Computed values

compound, space group, case, theory, result
kyanite (Al2SiO5), -, "vanadium replacing aluminum, Wyckoff position 2i (0.45, 0.7, 0.7)", HSE06, transition level above valence band (+2/+1) 0.60 eV; transition level below conduction band (+2/+1) 7.12 eV; transition level above valence band (+1/0) 2.17 eV; transition level below conduction band (+1/0) 5.54 eV; transition level above valence band (0/-1) 4.90 eV; transition level below conduction band (0/-1) 2.81 eV
Cu2CdSn0.25Ge0.75Se4, I-42m, random alloy, r²SCAN, mixing energy 1.6 meV/atom; interaction parameter 0.070 eV per shared site; density 5.66 g/cm³; volume above Vegard's law 0.0 %